First-principles data

At the r2SCAN level, volume diffusion of C in fcc Ir (remark: this method missed its lab check) shows a migration barrier of the interstitial C of 1.55 eV.
According to RPBE, C diffusion along the Σ13 (510)[001] symmetric tilt grain boundary in bcc Mo (remark: the same calculation in r2SCAN missed its lab check) has a migration barrier of the interstitial C (along [001]) of 1.41 eV and a migration barrier of the interstitial C (along [1-50]) of 2.82 eV.
At the r2SCAN level, C diffusion along the Σ5 (310)[001] symmetric tilt grain boundary in fcc Au (remark: this method missed its lab check) shows a migration barrier of the interstitial C (along [001]) of 0.56 eV and a migration barrier of the interstitial C (along [1-30]) of 0.64 eV.